Within r2SCAN, KC3O5N4H (P21/c) is found to have a G of 7 GPa and a Young's modulus E of 20 GPa.

monoclinic As$_3$Mg$_2$PSi$_2$ (C2) was studied in r2SCAN, where its G equals 34 GPa and its Young's modulus E equals 87 GPa.

monoclinic Al$_2$As$_3$In (Cc) was studied in r2SCAN+rVV10, where its G equals 39 GPa and its Young's modulus E equals 98 GPa.

cubic perovskite potassium magnesium fluoride was studied in r2SCAN, where its G equals 51.5 GPa and its Young's modulus E equals 127 GPa. Measurements on KMgF3 (Pm-3m) find a shear modulus of 48.8 GPa.